Calculated properties

Experimentally, ThO2 (Fm-3m) has an electronic permittivity of 4.3 (square of refractive index above lattice frequencies) and a refractive index of 2.07 (single crystal, at 589.3 nm). We ran an independent-particle absorption spectrum (r²SCAN, shifted to HSE06's gap) on ThO2 (Pnma) and found that its photon energy at which the absorption coefficient reaches 1 μm⁻¹ is 5.49 eV, its electronic contribution to the relative permittivity at the independent-particle level is 4.60, its zero-frequency birefringence at the independent-particle level is 0.022, its independent-particle refractive index in the long-wavelength limit is 2.14, its birefringence Δn at 589 nm for a photon energy below the direct gap is 0.025 and its index of refraction at λ = 589 nm (if hν is below the direct bandgap) is 2.18.